We ran r²SCAN+rVV10 on interstitial O near the interface of amorphous HfO2 on monolayer MoS2 (0.0 Å into the monolayer MoS2 from interface 2, bonded to 1 Hf + 1 S at charge 0, bonded to 1 Hf + 1 S at charge -2) (remark: one site in one model; a metastable level in HSE06; includes a wider rearrangement of the stack; not converged with the cell's size; the same calculation in HSE06 missed its lab check) and found that its transition level above valence band of monolayer MoS2 (0/-1) is 1.65 eV and its transition level above valence band of monolayer MoS2 (-1/-2) is 1.65 eV. We ran TASK on the oxygen-vacancy–hydrogen complex near the interface of amorphous-Al2O3-capped monolayer MoS2 (depth in a-Al2O3 = 1.5 Å, relative to interface 1) (remark: one site in one model; one charge is only metastable; the passivant doesn't stay bonded at the defect; includes a wider rearrangement of the stack; an unsure charge correction; its depth differs with its charge; the same calculation in HSE06 missed its lab check) and found that its transition level above valence band of monolayer MoS2 (+3/+1) is 1.93 eV.